[r²SCAN] SnWO4 [P21/c]: density = 6.94 g/cm³, energy above competing phases = 26 meV/atom, cohesive energy = 5.76 eV/atom
[r²SCAN] triclinic Au8GeAs15 [P1]: density = 8.49 g/cm³, energy above competing phases = 44 meV/atom, cohesive energy = 3.10 eV/atom, states at Fermi level = 0.26 per eV per atom
[r²SCAN] orthorhombic NaO2 [Pnnm]: density = 2.31 g/cm³, energy above competing phases = -30 meV/atom, cohesive energy = 3.11 eV/atom [expt.: density = 2.25 g/cm³ (marcasite type (III), below -77 C)]
[r²SCAN] monoclinic CuAlP4 [P21/c]: density = 3.13 g/cm³, energy above competing phases = 64 meV/atom, cohesive energy = 3.79 eV/atom, states at Fermi level = 0.06 per eV per atom